1. loss of one F atom from adsorbed Al(CH<sub>3</sub>)<sub>3</sub>F to the Mo(321) surface, leaving Al(CH<sub>3</sub>)<sub>3</sub>* and F*: harmonic transition-state theory on r2SCAN+rVV10//rev-vdW-DF2 (remark: the same calculation in rev-vdW-DF2 missed its lab check on barriers; a bond is so stretched that an adsorbate may be little more than its pieces; only an estimate, as no saddle converged) log10 of the forward rate constant in s⁻¹ at 200 °C 9.5, log10 of the forward rate constant in s⁻¹ at 300 °C 10.2, log10 of the forward rate constant in s⁻¹ at 400 °C 10.7
2. 4H-SiC (space group P63mc), C on Si's site next to interstitial H, 4H polytype, charge 0, Cs symmetry, local vibrational mode: the 2nd highest of 5, a bend or wag of H across its bond to C: r2SCAN wave number within the harmonic approximation 1023 cm⁻¹, harmonic wavenumber ν̃ with the defect's carbon-12 atom replaced by carbon-13 1023 cm⁻¹, wavenumber ν̃ in the harmonic approximation (C-13 rather than C-12 at a site 1.10 Å away from the defect's H) 1015 cm⁻¹